Calculated properties

crystal, symmetry, system, method, result
bcc SF6, -, -, rev-vdW-DF2, formation energy -1.78 eV/atom
Ti2Si, I4/mcm, -, r2SCAN, lowest formation energy of an A_B + B_A antisite defect pair 3.92 eV
Ba3SrNb2O9, P-3m1, -, r2SCAN, electron self-trapping energy 0.28 eV; electron polaron level depth (E_CBM − ε_pol) 0.93 eV; self-trapping energy of a metal- or metalloid-centered electron polaron 0.28 eV
CaZn2N2, P-3m1, -, "the study of doping limits (r2SCAN, against HSE06's band edges)", CBM energy minus n-type Fermi-level pinning energy 0.13 eV; VBM-referenced Fermi energy at the hole-doping limit 0.08 eV; larger of the n-type and p-type doping limits 0.13 eV
Pt3Se4, R-3m, -, r2SCAN+rVV10, volume 20.0 Å³/atom
DyBiSe3, Pnma, -, r2SCAN+rVV10, shear modulus 27 GPa; elastic modulus 69 GPa
Sc2SiP, Cmcm, -, r2SCAN+rVV10, shear modulus 69 GPa; elastic modulus 168 GPa
Ge(TeO3)2, P21/c, -, HSE06, calculated direct band gap 5.38 eV
Cu6ZnGe, P-6m2, interstitial H, r2SCAN, binding energy E_b of one inserted H atom -0.60 eV; excess volume of the cell with one added H atom over the pristine cell 3.2 Å3; M_tot(host cell + one H atom) − M_tot(host cell) 0.00 μ_B
Ga2Se5, C2, -, r2SCAN+rVV10, shear modulus 14 GPa; elastic modulus 33 GPa
zinc-blende VAs, -, -, r2SCAN+rVV10, volume 22.6 Å³/atom
Ba24CrTe15O72, P3m1, -, r2SCAN, volume 15.2 Å³/atom